Computed values

We ran DFT-LDA on RbKS (space group Pnma) and found that its V/N is 29.7 A^3/atom.

When CaNi2Pd2Al6 (space group Amm2) is calculated with r2SCAN+rVV10, the DOS within ~0.4 eV of EF is 0.362 states/eV per atom.

We ran GGA-PBEsol on CdZn4S2Se3 (space group R3m) and found that its V/N is 22.2 A^3/atom.

When BaTiSe3 (barium titanium selenide) (space group P3m1) is calculated with GGA-PBEsol, the hole effective mass mh* harmonically averaged over directions is 0.817 m₀, the G_VRH is 20.22 GPa, the Hill-averaged Young's modulus is 54.10 GPa, the second-order elastic constant C11 is 82.68 GPa and the second-order elastic constant C12 is 51.37 GPa.

We ran r2SCAN meta-GGA on ordered LaCuAl0.5In0.5Ga2 (space group Pmm2) and found that its V/N is 19.9 A^3/atom.

We ran HSE06 hybrid DFT on Sr4Sn3O10 (space group I4/mmm) (under biaxial strain of +0.8% in the (100) plane) and found that its theoretical bandgap is 3.41 eV.

We ran r2SCAN meta-GGA on V2Pt3Zn (space group P4/mmm) (under biaxial strain of -1.6% in the (110) plane) and found that its εzz (z normal to the (110) plane) is 1.705 %.

When Rb2Sn2PBi (space group P3m1) is calculated with SevenNet-l3i5 (machine-learned potential), the G_VRH is 6.99 GPa, the Hill-averaged Young's modulus is 18.36 GPa, the second-order elastic constant C11 is 24.08 GPa, the second-order elastic constant C12 is 11.89 GPa, the second-order elastic constant C13 is 11.20 GPa and the second-order elastic constant C33 is 31.11 GPa.